Calculated properties

r²SCAN predicts that Ge replacing Sn in LaAg₂Sn (space group #194) (1 in 8) has a substitution energy of 0.56 eV.
r2SCAN+SOC gives Ba replacing K in FrK₂As (space group #225) (1 in 16) (remark: doubtful: it includes the strain energy of another functional's geometry) a substitution energy of 0.15 eV.
HSE06 gives Ir replacing Ga in InGaZnO₄ (space group #160) (1 in 4) (remark: doubtful: it includes the strain energy of another functional's geometry) a substitution energy of 5.66 eV.
r²SCAN predicts that Sn substituting for Cu in chalcopyrite CuAlS2 (space group I-42d) (1 in 10) has a substitution energy of 3.55 eV.
HSE06 gives Ge replacing C (next to 6 Zr) in Hf₃Zr₃C₂N₄ (space group #156) (1 in 6) a substitution energy of 3.89 eV.
PBEsol gives O replacing N in Mn₆FeGaN₂ (space group #225) (1 in 8) a substitution energy of -0.11 eV.
PBEsol gives Sc replacing Fe (next to 4 Al and 4 Fe) in D03 Fe₃Al (1 in 24) a substitution energy of 0.80 eV.
LDA predicts that Mn replacing Cu in 3R β-CuCNS (1 in 8) (remark: doubtful: it includes the strain energy of another functional's geometry) has a substitution energy of 1.15 eV.
r²SCAN gives Mn replacing Ti (site 1 of 4) in Ti₈CN₄ (space group #115) (1 in 16) a substitution energy of 2.14 eV.
HSE06 gives I replacing Se (site 3 of 4) in Cd₂ZnSSe₂ (space group #6) (1 in 8) a substitution energy of 1.67 eV.
r²SCAN predicts that Sb replacing Si in Gd₂Si₂O₇ (space group #12) (1 in 6) has a substitution energy of 6.83 eV.
MS-B86bl predicts that Si replacing Rh in WRh₃ (space group #194) (1 in 18) (remark: doubtful: it includes the strain energy of another functional's geometry) has a substitution energy of 0.05 eV.
r2SCAN+D3(BJ)-ATM gives Mg replacing Li in LiB₆C (space group #38) (1 in 8) a substitution energy of 1.71 eV.
PBEsol gives Sr replacing La in LaVNiP₂ (space group #119) (1 in 5) a substitution energy of 0.66 eV.
mBEEF gives S substituting for Se (next to 5 Ag and 1 Te) in Ag4TeSe5 (space group I4/m) (1 in 15) (remark: doubtful: it includes the strain energy of another functional's geometry) a substitution energy of 0.03 eV.
PET-OMat-S (machine-learned potential) gives Te replacing Se (site 4 of 4) in Ga₃Se₂S (space group #156) (1 in 12) (remark: doubtful: it includes the strain energy of another functional's geometry) a substitution energy of 0.60 eV.